With HSE06 hybrid DFT, we obtain for ordered In₀.₂Ga₀.₈P (space group Cm) a ⟨d_NN⟩ (P site, 4-fold coordination) of 2.404 Å.

Calculations on ordered Ga₀.₇₅Al₀.₂₅P (space group Cm) with r2SCAN meta-GGA yield a ⟨d_NN⟩ (P site, 4-fold coordination) of 2.363 Å.